Simulation summary

tetragonal (P42/nmc) ZrO2 with Mg on 3.12% of the cation sites, compensating vacancies on 1.56% of the O sites and uncompensated vacancies on 1.56% of the O sites, stress-free, one quasi-random Zr31MgO62 cell by r2SCAN+rVV10 (remark: this method missed its lab check) => mean static permittivity (at fixed strain) 44.6, lowest principal static permittivity (at fixed strain) 19.6, middle principal static permittivity (at fixed strain) 56.3, highest principal static permittivity (at fixed strain) 57.8
α-quartz O2Si, lithium–tin complex (Li_i–Sn_Si), ground-state structure at each charge state q by DD-r2SCAN (remark: the supercell may bias an open shell's anisotropy; not checked against measurements) => slope of the formation energy with tensile biaxial strain in the (001) plane (charge 0) -172 meV/%, slope of the formation energy with tensile strain under uniaxial stress along [100] (charge 0, minimum over orientations) -112 meV/%, slope of the formation energy with tensile strain under uniaxial stress along [100] (charge 0, maximum over orientations) -33 meV/%
niobium cluster (n = 4) on a monolayer MoTe2 support, best structure from the search, no reaction with the substrate by rev-vdW-DF2 (remark: the same calculation in r2SCAN+rVV10 missed its lab check; the program warned about an electronic state) => binding energy per atom against free atoms (positive if bound) 4.57 eV
MgO2Zn (Pmc21), iridium atom occupying a magnesium lattice site, ordered phase of the alloy by DD-RSH-CAM => distance from the Ir atom to its nearest neighbour, O (charge +3) 1.81 Å, displacement of the Ir atom from the lattice site (charge +3) 0.33 Å, distance from the Ir atom to its nearest neighbour, O (charge +2) 1.92 Å, displacement of the Ir atom from the lattice site (charge +2) 0.35 Å, distance from the Ir atom to its nearest neighbour, O (charge +1) 2.01 Å, displacement of the Ir atom from the lattice site (charge +1) 0.37 Å
zinc-blende AsGa (F-43m), hydrogen–sulfur complex (H_i–S_As), charge +1, spin 1/2, about C3v symmetry, nucleus: Ga with 4 As at 2.44 to 2.45 Å, 6.78 Å from the atom with the most spin, mean of 3 alike by DFT-HSE06 (remark: this charge is never the stable one) => net spin on the atom (in its Voronoi cell) 0.015 electrons, net s spin on the atom (in its PAW sphere) 0.003 electrons, net p spin on the atom (in its PAW sphere) 0.007 electrons, net d spin on the atom (in its PAW sphere) 0.003 electrons
pristine (010) facet of Pnma NiSi (smallest lattice constant b), surface Ni atom (bonded to 4 Si, and to N and Ta of the adsorbate; 0.4 Å above the adsorbate-free surface's top heavy atom) beside reacted Ta(NMe2)5 (split into C8H24N4Ta (on Ni and Si) and C2H6N (on Ni and Si)), at a coverage of 0.44/nm² by r2SCAN ΔSCF on r2SCAN+rVV10 geometries (remark: its lab check passed, but had no case like this; the thin slab distorts; the surface is metastable, as it has a lower form; other products may be lower) => core-level Ni 2p3/2 binding-energy shift (relative to the substrate's own line) -0.56 eV, initial-state part of the Ni 2p3/2 shift (relative to the substrate's own line) -0.47 eV, final-state (screening) part of the Ni 2p3/2 shift (relative to the substrate's own line) -0.09 eV
CoF2(110) surface, reaction Co* + 2 F* + SiCl4(g) → Co vacancy + CoFCl(g) + SiFCl3(g) at a top Co atom (originally bonded to 5 F), surface unit cell of 1.25 nm² by RPBE//r2SCAN+rVV10 (remark: r2SCAN+rVV10 missed its lab check on which materials etch; its electronic state is in doubt) => overall reaction energy per atom removed 1.02 eV
corundum (Al2O3), vanadium atom occupying an aluminum lattice site, charge -1, spin 3/2, about C3 symmetry, nucleus: Al with 6 O at 1.80 to 2.00 Å, 3.23 Å from the atom with the most spin, mean of 3 alike by DFT-HSE06 (remark: the isotropic part lacks core polarization) => isotropic ²⁷Al hyperfine coupling a 3.61 MHz, axial ²⁷Al hyperfine coupling b (A∥ = a + 2b) 0.61 MHz
hydroxylated m-HfO2(001) with 7.6 bridging OH per nm², reaction O-H* + O-SiH(NMe2)2* → (O)2SiH(NMe2)* + HNMe2 (later ligand exchange; following O-H* + SiH(NMe2)3 → O-SiH(NMe2)2* + HNMe2; the grafted Si is bonded to one O of the surface), 1.06 nm² surface cell by RPBE//r2SCAN+rVV10 (remark: not checked against measurements) => reaction energy (to the separated products) 0.13 eV, reaction energy (to the separated products, at the best site found) -0.91 eV
metathesis reaction SiH2ClCH3 + Al(CH3)3 → SiH2(CH3)2 + Al(CH3)2Cl in the gas phase by ωB97M-V//ωB97X-D3(BJ) (remark: not checked against measurements) => reaction enthalpy at 298 K -73.4 kJ/mol, Gibbs energy of reaction at 100 °C and 1 bar -71.8 kJ/mol, Gibbs energy of reaction at 200 °C and 1 bar -71.7 kJ/mol, Gibbs energy of reaction at 300 °C and 1 bar -71.6 kJ/mol, Gibbs energy of reaction at 400 °C and 1 bar -71.5 kJ/mol
H2* → 2 H* on aluminum/rhodium-terminated RhAl(110) precovered with 8.9 CH3* per square nanometre, 1.01 nm² surface supercell by rev-vdW-DF2 (remark: getting through the layer probably has a higher barrier) => H-H distance in the transition state (breaking bond) 1.20 Å, magnitude of the transition state's imaginary frequency (rigid slab) 747 cm-1, net Bader charge on the adsorbate in the transition state -0.11 e, zero-point correction to the forward barrier 0.04 eV
NbSi2 (P6222), Sc migration by the vacancy mechanism, on Nb's site, paired with a vacancy of Nb by DFT-r2SCAN (remark: not checked against measurements) => solute-vacancy binding energy (positive if they attract) 0.15 eV
cubic SrTiO3 (Pm-3m) with Ce on 12.5% of the Ti sites (2.1×10²¹ cm⁻³), periodic array of neutral dopants, at the undoped r2SCAN lattice, no spin-orbit coupling by DFT-r2SCAN (remark: the same calculation in HSE06 missed its lab check; forms that distort the whole host were lower; other states lie between the host-like edges) => theoretical change in the band gap on doping (between the host-like band edges) 0.164 eV
H2O2* → 2 OH* on Cl-precovered Ir(111) (7.8 Cl/nm²), 1.03 nm² surface supercell by rev-vdW-DF2 (remark: not checked against measurements; the layer rearranges into a higher form than its reference, and a lower one may exist; the search may have missed a lower arrangement of the layer) => reaction energy (each species adsorbed separately) -1.87 eV
hydroxylated wurtzite ZnO(0001), with 5.6 bridging OH per nm², surface Zn atom (bonded to 3 O, and to O of the adsorbate; 1.4 Å below the adsorbate-free surface's top heavy atom) beside intact adsorbed iPrOH, coverage 0.92 per nm² by r2SCAN ΔSCF on r2SCAN+rVV10 geometries (remark: the slab has an unscreened polarization field; the slab's own field lowers the top's lines by roughly 0.2 eV against the substrate's; its calibration, in a metal, may not carry over; at best metastable, as a reacted form is lower; a bond of the surface opens) => core-level Zn 2p3/2 binding energy (from the vacuum level of the adsorbate-free surface, calibrated to one measured line) 1024.20 eV
Ti-site Zn in amorphous TiSi, mean across local environments, one per site by DFT-r2SCAN (remark: not checked against measurements; a learned potential made the glass; some hops end in hardly any well; only 2 sites gave a value; sites were chosen for an easy hop of the host's atom) => barrier to hop into a neighbouring Ti vacancy 0.18 eV
dissociation of adsorbed Al(CH3)ClF into adsorbed AlClF and CH3 on the Al-terminated (110) surface of D0₂₃ ZrAl3 by harmonic transition-state theory on optB88-vdW//rev-vdW-DF2 (remark: the same calculation in rev-vdW-DF2 missed its lab check on barriers) => log10 of the forward rate constant in s⁻¹ (200 °C) 8.3, log10 of the forward rate constant in s⁻¹ (300 °C) 9.0, log10 of the forward rate constant in s⁻¹ (400 °C) 9.5, log10 of the backward rate constant in s⁻¹ (300 °C, per site at unit coverages) 12.1, log10 of the reaction probability per collision from the gas (300 °C) 0.0
amorphous In-Ga-Zn oxide (In:Ga:Zn = 2:1:3), Zn atom (bonded to 4 O; 2.76 Å from the defect) at an O vacancy holding one H (charge -1; as H on metal; the missing O was bonded to 2 In and 2 Zn; nearest metals In at 2.2 Å, In at 2.3 Å, Zn at 2.4 Å, Ga at 2.9 Å and Zn at 3.0 Å) by DFT-r2SCAN (remark: such values missed their lab check; a learned potential made the glass; it may ionize in a larger cell; metals trap two of the electrons, and in HSE06 such forms are almost never as stable as charge +1) => quadrupole coupling C_Q of ⁶⁷Zn 16.6 MHz, field-gradient asymmetry η 0.57
bare monoclinic ZrO2(-111), surface Zr atom (bonded to 6 O, and to F of the adsorbate; 0.8 Å below the adsorbate-free surface's top heavy atom; one of 2 alike) beside reacted CF2 (split into CF (on O and Zr) and F (on Zr)), coverage 0.75 per nm² by PBEsol ΔSCF on r2SCAN+rVV10 geometries (remark: its lab check passed, but had no case like this; its calibration, in a metal, may not carry over; other products may be lower; less sure for a transition metal in a compound) => core-level Zr 3d5/2 binding energy (from the vacuum level of the adsorbate-free surface, calibrated to one measured line) 186.44 eV
diamond cubic Si, boron interstitial defect, defects of charge -1 at 1 × 10²⁰ cm⁻³, no scattering by free electrons or holes by PBEsol (partly with r2SCAN force constants) + T-matrix and Boltzmann transport (remark: the same calculation in r2SCAN missed its lab check on dopants that give free carriers; rough, as its electronic state depends on the k-points; sensitive to a small gap between the defect's levels) => lattice thermal conductivity at 300 K (free paths limited by boundaries to 20 nm) 10.8 W/(m K), lattice thermal conductivity at 300 K (free paths limited by boundaries to 100 nm) 18.9 W/(m K), lattice thermal conductivity at 300 K (free paths limited by boundaries to 1000 nm) 28.5 W/(m K)
Mn at the Σ13 (510)[001] symmetric tilt grain boundary in bcc Mo, substituting for Mo, 1.32 solute atoms per nm² by LDA + Landauer transport (remark: the same calculation in r2SCAN missed its lab check on pure metals' clean boundaries; the functionals differ widely on the added resistance; what a magnetic solute adds depends strongly on the functional; the functionals differ on the solute's moment; may not be converged; its magnetic state is unsure) => specific resistance added to the clean boundary's 0.004 fΩ m², specific resistance 0.554 fΩ m², mean electron reflection probability 41.6 %, Landauer conductance per area 0.7507 ×10¹⁵ S/m²
bilayer of GaSe-type In2SeTe (Se-In-In-Te from the bottom) in AbbA AccA stacking, stacking listed bottom to top, anions in uppercase by HSE06-D3(BJ) on r2SCAN+rVV10 geometries (remark: not checked against measurements; sensitive to the layer spacing, which this method didn't relax) => energy relative to AbbA BaaB stacking 147.18 meV per unit cell
(Mg, Zr) co-doped layered hexagonal GaN with 8.33% Mg and 8.33% Zr on the cation sites, layers held flat, Ga40Mg4Zr4N48 SQS supercell, one configuration, coherent with wurtzite (0001) at 0% biaxial strain by r2SCAN+rVV10 (remark: the same calculation in HSE06 missed its lab check) => theoretical band gap (counting any defect levels) 2.1 eV
reaction HiPr-amd* → iPr-amd* + H* on Al/Cu-terminated η2-CuAl(001) (axes b < c < a), HiPr-amd: N,N'-diisopropylacetamidine, iPr-amd: N,N'-diisopropylacetamidinate by harmonic transition-state theory on optB88-vdW//rev-vdW-DF2 (remark: the same calculation in rev-vdW-DF2 missed its lab check on barriers; the barrier may be far too high, as the path may not begin at the reactant's lowest pose) => log10 of the forward rate constant in s⁻¹ (200 °C) 4.3, log10 of the forward rate constant in s⁻¹ (300 °C) 6.1, log10 of the forward rate constant in s⁻¹ (400 °C) 7.3, log10 of the backward rate constant in s⁻¹ (300 °C, per site at unit coverages) 0.0, log10 of the reaction probability per collision from the gas (300 °C) 0.0
the gas-phase protolysis Ir(EtCp)(CO)2 + CH3OH → Ir(CH3O)(CO)2 + EtCpH, EtCpH: 1-ethylcyclopentadiene by ωB97M-V//ωB97X-D3(BJ) (remark: this method missed its lab check on transition metals' reaction enthalpies) => reaction enthalpy at 298 K 169.0 kJ/mol, Gibbs energy of reaction at 100 °C and 1 bar 158.6 kJ/mol, Gibbs energy of reaction at 200 °C and 1 bar 155.8 kJ/mol, Gibbs energy of reaction at 300 °C and 1 bar 153.1 kJ/mol, Gibbs energy of reaction at 400 °C and 1 bar 150.5 kJ/mol
amorphous oxide of In and Ga in the atomic ratio 1:2, Ga atom (bonded to 4 O and 1 H; to 4 O without the defect; 1.89 Å from the defect) at an O vacancy holding one H (charge +1; as H on metal; the missing O was bonded to 3 Ga; nearest metals Ga at 1.9 Å, Ga at 1.9 Å, Ga at 2.6 Å, In at 3.2 Å and Ga at 3.3 Å) by HSE06 on r2SCAN geometries (remark: such values missed their lab check; a learned potential made the glass) => quadrupole coupling C_Q of ⁷¹Ga 31.0 MHz
In-Ga-Zn oxide (amorphous, 1:1:2 metal atomic ratio), Ga atom (bonded to 4 O; 2.93 Å from the defect) at an O vacancy holding one H (charge +1; as H on metal; the missing O was bonded to 2 Ga and 1 Zn; nearest metals Ga at 1.8 Å, Zn at 2.2 Å, Ga at 2.9 Å, Zn at 3.1 Å and Zn at 3.2 Å) by LAK on r2SCAN geometries (remark: such values missed their lab check; a learned potential made the glass; includes a lasting rearrangement of the glass) => quadrupole coupling C_Q of ⁷¹Ga 22.6 MHz
amorphous In-Ga oxide (In:Ga = 2:1), 10 non-hydroxyl O atoms (those within 4 Å of the defect) at interstitial H (charge -1; as a hydroxyl; nearest metals In at 2.6 Å, In at 2.6 Å, In at 2.6 Å, Ga at 2.8 Å and In at 2.9 Å) by DFT-r2SCAN (remark: not checked against measurements; a learned potential made the glass; it may ionize in a larger cell; metals trap two of the electrons, and in HSE06 such forms are almost never as stable as charge +1; without the cell's charged background, about 0.2 eV higher per unit of positive charge) => mean initial-state O 1s binding-energy shift (relative to the same atoms without the defect) -0.38 eV
ZB InP, phosphorus–phosphorus complex (P_In–P_In), charge 0, C1 symmetry, local vibrational mode: the 13th highest of 15 found about its light atoms, in a phonon gap by DFT-r2SCAN (remark: further local modes may be missing) => share of the mode's kinetic energy (on a nearby In) 0.03, angle of the motion from a ⟨110⟩ direction (for the defect's P with the longer distance to its nearest P) 20 degrees
wurtzite GaN, silver atom occupying a gallium lattice site, charge -1, spin 1/2, about C3v symmetry, nucleus: Ga with 4 N at 1.88 to 1.96 Å, 3.87 Å from the atom with the most spin, mean of 6 alike by PBEsol on HSE06 geometries (remark: the isotropic part lacks core polarization) => isotropic ⁶⁹Ga hyperfine coupling a -7.71 MHz, axial ⁶⁹Ga hyperfine coupling b (A∥ = a + 2b) 0.31 MHz
amorphous oxide of Ga and Zn in the atomic ratio 1:5, O atom (of a hydroxyl; neighbours Zn at 2.16 Å (which has 4 O), Zn at 2.19 Å (4 O), Zn at 2.19 Å (4 O); H at 0.974 Å; 0.97 Å from the defect) at interstitial H (charge -1; as a hydroxyl; nearest metals Zn at 2.3 Å, Zn at 2.5 Å, Zn at 2.8 Å, Zn at 3.0 Å and Zn at 3.4 Å) by HSE06 on r2SCAN geometries (remark: such values missed their lab check; a learned potential made the glass; metals trap two of the electrons, and in HSE06 such forms are almost never as stable as charge +1; includes a lasting rearrangement of the glass) => quadrupole coupling C_Q of ¹⁷O -5.62 MHz, field-gradient asymmetry η 0.31
glassy Ga2O3, O atom (bonded to 3 Ga; 2.72 Å from the defect) at an O vacancy with one H 2.3 Å away (charge -1; as H on metal; the missing O was bonded to 3 Ga; the metals nearest to the vacant site are Ga at 1.0 Å, Ga at 1.7 Å, Ga at 3.0 Å, Ga at 3.5 Å and Ga at 3.6 Å) by HSE06 on r2SCAN geometries (remark: such values missed their lab check; a learned potential made the glass; metals trap two of the electrons; includes a lasting rearrangement of the glass) => quadrupole coupling C_Q of ¹⁷O 6.00 MHz